Calculated properties

Task: estimate the sX-LDA result for Th4N2Bi2SO (C222).
Answer: E_onset (α = 10 μm⁻¹) 1.136 eV, optical reflectivity at a wavelength of 589 nm 40.41 %, RI at 589 nm 4.055, extinction coefficient at 589 nm 1.290, RI at 193 nm 1.521 and extinction coefficient at 193 nm 1.661

Q: What does LDA give for monoclinic ZrMoSn₂S₈ (C2/m)?
A: The density of states within about 0.4 eV of the Fermi energy is 0.465 states/eV per atom.

Task: estimate the TM result for trigonal Co₆N (P3̄1m).
Answer: net spin moment 1.3 μB/atom

Q: What does optB86b-vdW give for monoclinic ScOBr (C2/m)?
A: The calculated Eg is 3.2 eV.

Task: estimate the r2SCAN+rVV10 result for rhombohedral Mn₃MoO₆ (R3̄) (remark: doubtful: the gap is so narrow that the bands may be inverted).
Answer: hole effective mass (harmonic mean over directions) 1.462 m_e

Q: What does LDA give for CoCu (P3m1) (at 2 GPa)?
A: The net spin moment is 0.7 μB/atom.

Task: estimate the PBEsol result for Zn6Si2NF (Fm-3m) (remark: without LO-TO splitting).
Answer: highest Γ-point phonon frequency 427 1/cm

Q: What does PBEsol give for tetragonal Cu₂BiScSe₄ (I4̄2m)?
A: The enthalpy of formation is -0.5 eV atom⁻¹.